1. an O vacancy with added 2 H near the interface of amorphous HfO2 on amorphous InGaZn4O7, 2.7 Å into the amorphous InGaZn4O7 from interface 1: HSE06 (remark: one site in one model; includes a wider rearrangement of the stack; a lower structure may be missing; the passivant doesn't stay bonded at the defect; not checked against measurements) energy gained by binding 2 separate interstitial H atoms from 5.8 Å into a-InGaZn$_4$O$_7$ (positive if bound), E$_F$ at the top of the a-InGaZn$_4$O$_7$ valence band 0.98 eV, H binding energy, positive when bound, referenced to 2 separate H_i 5.8 Å into a-InGaZn$_4$O$_7$, E$_F$ at the CBM of a-InGaZn$_4$O$_7$ 0.98 eV